crystal; symmetry; case; method; remark; highest spin magnetic moment among all atomic sites [Bohr magnetons]; measured
GdCr₆Ge₆; P6/mmm; -; PBE+U; -; 6.900; -
CdI2-type manganese diiodide; -; at 6 GPa; r2SCAN; not the ground state; 4.318; MnI2 (CdI2 type, P-3m1) at ambient pressure: ordered moment = 4.6 μB (for Mn, helimagnetic phase)